Calculated properties

1. AuSb8 [P-1, #2], wavelength: 633, thickness: 10: DFT (r2SCAN) spectrally averaged (400–700 nm) volume-normalised absorption of a small nanosphere in water 8.4 μm² per μm³, spectrally averaged (700–1350 nm) volume-normalised absorption of a small nanosphere in water 2.3 μm² per μm³, average interband ε2 from 800 to 2500 nm 43.9
2. Lu2YS4 [Cmmm], wavelength: 633, thickness: 10: DFT (PBEsol) spectrally averaged (400–700 nm) volume-normalised absorption of a small nanosphere in water 4.4 μm² per μm³, spectrally averaged (700–1350 nm) volume-normalised absorption of a small nanosphere in water 23.3 μm² per μm³, average interband ε2 from 800 to 2500 nm 0.1
3. TaVC2 [R-3m, #166], wavelength: 633, thickness: 10: DFT (PBEsol) spectrally averaged (400–700 nm) volume-normalised absorption of a small nanosphere in water 13.2 μm² per μm³, spectrally averaged (700–1350 nm) volume-normalised absorption of a small nanosphere in water 6.5 μm² per μm³, average interband ε2 from 800 to 2500 nm 37.7
4. TiMoRe [P-3m1], wavelength: 633, thickness: 10: DFT (PBEsol) spectrally averaged (400–700 nm) volume-normalised absorption of a small nanosphere in water 9.9 μm² per μm³, spectrally averaged (700–1350 nm) volume-normalised absorption of a small nanosphere in water 3.7 μm² per μm³, average interband ε2 from 800 to 2500 nm 44.6
5. ZrPtGe [Pnma]: DFT (r2SCAN) spectrally averaged (400–700 nm) volume-normalised absorption of a small nanosphere in water 11.1 μm² per μm³
6. Mg3Ag12Cd3Al2 [R32], wavelength: 633, thickness: 10: DFT (PBEsol) spectrally averaged (400–700 nm) volume-normalised absorption of a small nanosphere in water 12.4 μm² per μm³, spectrally averaged (700–1350 nm) volume-normalised absorption of a small nanosphere in water 2.5 μm² per μm³, average interband ε2 from 800 to 2500 nm 67.5
7. Nb7Mo2Pd [R-3m, #166], wavelength: 633, thickness: 10: DFT (r2SCAN) spectrally averaged (400–700 nm) volume-normalised absorption of a small nanosphere in water 12.0 μm² per μm³, spectrally averaged (700–1350 nm) volume-normalised absorption of a small nanosphere in water 2.4 μm² per μm³, average interband ε2 from 800 to 2500 nm 79.9
8. CaHf2S4 [P2/m], wavelength: 633, thickness: 10: DFT (PBEsol) spectrally averaged (400–700 nm) volume-normalised absorption of a small nanosphere in water 11.2 μm² per μm³, spectrally averaged (700–1350 nm) volume-normalised absorption of a small nanosphere in water 20.4 μm² per μm³, average interband ε2 from 800 to 2500 nm 1.8
9. LiIr2Zn2 [R-3m, #166], wavelength: 517, thickness: 10: r2SCAN+rVV10 spectrally averaged (400–700 nm) volume-normalised absorption of a small nanosphere in water 10.3 μm² per μm³, spectrally averaged (700–1350 nm) volume-normalised absorption of a small nanosphere in water 5.0 μm² per μm³, average interband ε2 from 800 to 2500 nm 20.6
10. MoNiP8 [P-31c, #163], wavelength: 633, thickness: 10: DFT (PBEsol) spectrally averaged (400–700 nm) volume-normalised absorption of a small nanosphere in water 8.6 μm² per μm³, spectrally averaged (700–1350 nm) volume-normalised absorption of a small nanosphere in water 3.2 μm² per μm³, average interband ε2 from 800 to 2500 nm 35.2
11. ZrRhP [Pnma, #62]: DFT (r2SCAN) spectrally averaged (400–700 nm) volume-normalised absorption of a small nanosphere in water 10.8 μm² per μm³
12. Sr2RhHg [Fm-3m, #225], wavelength: 633, thickness: 10: DFT (PBEsol) spectrally averaged (400–700 nm) volume-normalised absorption of a small nanosphere in water 31.4 μm² per μm³, spectrally averaged (700–1350 nm) volume-normalised absorption of a small nanosphere in water 5.6 μm² per μm³, average interband ε2 from 800 to 2500 nm 20.0
13. Sr2Cu2O5 [Pbam, #55]: DFT (r2SCAN) spectrally averaged (400–700 nm) volume-normalised absorption of a small nanosphere in water 44.8 μm² per μm³
14. Li7Lu2Ir3 [P4/mmm, #123], wavelength: 633, thickness: 10: DFT (PBEsol) spectrally averaged (400–700 nm) volume-normalised absorption of a small nanosphere in water 34.4 μm² per μm³, spectrally averaged (700–1350 nm) volume-normalised absorption of a small nanosphere in water 5.3 μm² per μm³, average interband ε2 from 800 to 2500 nm 31.6
15. Ca4ZrPt2Ag2 [I4/mmm, #139], wavelength: 633, thickness: 10: DFT (PBEsol) spectrally averaged (400–700 nm) volume-normalised absorption of a small nanosphere in water 37.3 μm² per μm³, spectrally averaged (700–1350 nm) volume-normalised absorption of a small nanosphere in water 5.8 μm² per μm³, average interband ε2 from 800 to 2500 nm 35.2
16. Cr3GeC [Cmcm, #63], wavelength: 633, thickness: 10: DFT (PBEsol) spectrally averaged (400–700 nm) volume-normalised absorption of a small nanosphere in water 14.8 μm² per μm³, spectrally averaged (700–1350 nm) volume-normalised absorption of a small nanosphere in water 4.5 μm² per μm³, average interband ε2 from 800 to 2500 nm 38.7